Computed values

- the reaction HCOOH* → COOH* + H* on Ir(111) precovered with 1.9 (Cp) per nm², 1.61 nm² cell: harmonic transition-state theory on RPBE//rev-vdW-DF2 (remark: the layer has a lower arrangement that the search missed) log10 of the backward rate constant in s⁻¹ (300 °C, per site at unit coverages) 4.1
- α-gallium nitride, Al–vacancy defect pair (Al(Ga)–V(N)), N↑ − N↓ equivalent to 1 μB at q = +2 and 0 μB at q = +1: HISS (remark: one charge is never the lowest (negative U); the pair isn't bound at some charges; such values missed their lab check) emission width at 0 K (electron capture at charge +2) 0.44 eV
- a Si vacancy near the interface of HfO2 on Si(001), 1.6 Å into the Si from interface 2, the lower (001) face of Si against HfO2, at a site bonded to 4 Si: r²SCAN (remark: one site in one model; a metastable level in HSE06; a nearby site is lower; a lower state of another sort isn't counted; includes a wider rearrangement of the stack; not converged with the cell's size; a charge may be bound only by the small cell; the same calculation in HSE06 missed its lab check) transition level above valence band of Si (0/-1) 0.20 eV
- clean (100) surface of silicon with buckled dimers in a p(2×2) arrangement, one impact of a neutral 25 eV N atom, at normal incidence, lateral offsets 1.79 Å from Si at the top and 0.84 Å from Si 1.4 Å down from the top, surface at 0 K, at F_max on the projectile: RPBE on r²SCAN geometries (remark: not checked against measurements; one trajectory, not a mean) potential energy (relative to the slab at rest and the projectile far away) 6.98 eV